{"compound": "(010) ordered In1.5Ga0.5NAs surface", "space_group": "Cm, no. 8", "system": "3.8 Å slab", "method": "PBEsol", "electron affinity χ [eV]": 3.69}
{"compound": "Mg4Cd8Hg4AsTe15", "space_group": "P1, no. 1", "method": "PBEsol", "theoretical largest gap near EF [eV]": 0.642, "theoretical energy gap between occupied and unoccupied states [eV]": 0.000}
{"compound": "Fe2CoGa", "space_group": "P4/mmm, no. 123", "system": "point defect Sn_Ga, 1 in every 8 substituted", "method": "r2SCAN", "substitutional energy [eV]": 1.20}
{"compound": "Mn2FeCo5B4", "space_group": "Cm, no. 8", "system": "neutral point defect V_Co (site 2 of 5), simulation box of 36 atoms", "method": "PBEsol", "mean outward relaxation of the nearest neighbours around the defect [Å]": -0.033, "maximum host-atom displacement [Å]": 0.086}